YSc4InN6 [Pm], neutral Sc vacancy (site 4 of 4), 24-atom cell, from the pure elements; OFR2 (remark: doubtful: it includes the strain energy of another functional's geometry); formation energy: 9.77 eV